DFT results

With TM, we obtain for Ag1 Cu8 in P-31m, trigonal (+0.5% [1-100] uniaxial strain) (remark: doubtful: the k-mesh, or the interpolation on it, may be too coarse) a density of states within about 0.2 eV of the Fermi energy of 0.271 states/eV per atom.
Calculations on cubic perovskite BaNpO3 with DFT-r2SCAN (remark: doubtful) yield a density of states within about 0.2 eV of the Fermi energy of 0.876 states/eV per atom, a spin polarization ratio near the Fermi energy of 100 %, a shear modulus (VRH average) of 66.77 GPa, a polycrystalline Young's modulus (Hill) of 171.8 GPa, an elastic modulus C11 of 234.7 GPa and an elastic modulus C12 of 84.09 GPa.
Calculations on Ni1 S6 Ti3 in R-3, rhombohedral ((0001) plane strained biaxially by +1.6%, remaining dimensions unchanged) with DFT-PBEsol yield a density of states within about 0.2 eV of the Fermi energy of 0.371 states/eV per atom, an E_strained − E_unstrained of 4.852 meV per atom and a mean in-plane stress (negative in compression) of 3.221 GPa.
Calculations on Co2 Ga2 Ir2 Ni1 Zn1 in P4mm, tetragonal with rVV10 yield a density of states within about 0.2 eV of the Fermi energy of 0.539 states/eV per atom, a spin polarization ratio near the Fermi energy of -33.49 % and a maximum site-projected spin moment of 0.881 μB.
Calculations on TiMnIrPt in Pmmm (on the lattice of TiMnCoPt) with r2SCAN-L yield a density of states within about 0.2 eV of the Fermi energy of 0.806 states/eV per atom, an average electron speed at the Fermi level of 3.928 10⁵ m/s, a spin polarization ratio near the Fermi energy of -29.65 % and a maximum site-projected spin moment of 2.588 μB.
With DFT-r2SCAN, we obtain for Ag1 Cu3 Sn4 Zr2 in C222, orthorhombic a density of states within about 0.2 eV of the Fermi energy of 0.409 states/eV per atom.
Calculations on ZnSnH6 in R-3 with DFT-r2SCAN yield a density of states within about 0.2 eV of the Fermi energy of 0.112 states/eV per atom.
Calculations on Pb in Im-3m (+1% uniaxial strain along [001]) with DFT (LDA) yield a density of states within about 0.2 eV of the Fermi energy of 0.559 states/eV per atom, an average electron speed at the Fermi level of 13.75 10⁵ m/s, an E_strained − E_unstrained of -0.286 meV per atom and a stress along the uniaxial loading direction (positive for tension) of -0.278 GPa.
Calculations on Y2Sc2O in P4/mmm (at 8 GPa) with LAK yield a density of states within about 0.2 eV of the Fermi energy of 0.894 states/eV per atom.
Calculations on 1T-NbS2 (at 1 GPa) with r2SCAN+rVV10+SOC yield a density of states within about 0.2 eV of the Fermi energy of 0.597 states/eV per atom and an average electron speed at the Fermi level of 4.531 10⁵ m/s.
With DFT-PBEsol, we obtain for VWCN in P3m1 a density of states within about 0.2 eV of the Fermi energy of 0.549 states/eV per atom.
With TPSS, we obtain for Pd2 Si1 in P63/mmc, hexagonal (at 5 GPa) a density of states within about 0.2 eV of the Fermi energy of 0.435 states/eV per atom.